Computed values

Calculations on CuPd9Pt2 (P4/mmm, #123) with PET-MAD-S 1.6 (machine-learned potential) yield a shear modulus (Hill average) of 48.41 GPa, a Young's modulus (Hill average) of 133.4 GPa, an elastic constant C11 of 218.3 GPa, an elastic constant C12 of 163.8 GPa, an elastic constant C13 of 162.8 GPa and an elastic constant C33 of 223.4 GPa.
With SevenNet-0 (machine-learned potential), we obtain for Ta3Ir5 (Pbam) a shear modulus (Hill average) of 30.39 GPa, a Young's modulus (Hill average) of 88.10 GPa, a highest zone-centre vibration of the computed cell of 142.7 cm⁻¹, a Poisson's ratio (Hill average) of 0.450, a longitudinal speed of sound in a polycrystal of 4.087 km/s and a transverse speed of sound in a polycrystal of 1.236 km/s.
Calculations on Mg2OS (I-42d) with r2SCAN yield a shear modulus (Hill average) of 31.11 GPa, a Young's modulus (Hill average) of 83.49 GPa, an elastic constant C11 of 118.2 GPa, an elastic constant C12 of 76.29 GPa, an elastic constant C13 of 79.20 GPa and an elastic constant C33 of 93.73 GPa.
Calculations on Ni6PtCo2Cu5 (Cm, #8) with PET-OMat-S (machine-learned potential) yield a shear modulus (Hill average) of 65.39 GPa, a Young's modulus (Hill average) of 174.9 GPa, a highest zone-centre vibration of the computed cell of 276.3 cm⁻¹, a Poisson's ratio (Hill average) of 0.337, a longitudinal speed of sound in a polycrystal of 5.141 km/s and a transverse speed of sound in a polycrystal of 2.548 km/s.
With rVV10, we obtain for ZrSSe (Cmc21) a shear modulus (Hill average) of 19.43 GPa, a Young's modulus (Hill average) of 49.50 GPa and a Poisson's ratio (Hill average) of 0.274.
Calculations on Sr4Ca4Si3Ge (I4mm) with r2SCAN (remark: doubtful: the differences between the cells may be largely numerical noise or rounding) yield a shear modulus (Hill average) of 20.45 GPa and a Young's modulus (Hill average) of 51.19 GPa.
Calculations on Ag4Zn5 (I4/mmm) with PET-OMat-S (machine-learned potential) yield a shear modulus (Hill average) of 17.20 GPa, a Young's modulus (Hill average) of 48.32 GPa, an elastic constant C11 of 126.5 GPa, an elastic constant C12 of 48.47 GPa, an elastic constant C13 of 79.39 GPa and an elastic constant C33 of 95.74 GPa.
With PET-OMAD-S+D3(BJ) (machine-learned potential), we obtain for Al4InP4As (R3m, #160) a shear modulus (Hill average) of 37.10 GPa, a Young's modulus (Hill average) of 96.42 GPa, an elastic constant C11 of 137.6 GPa, an elastic constant C12 of 55.65 GPa, an elastic constant C13 of 46.56 GPa and an elastic constant C33 of 148.9 GPa.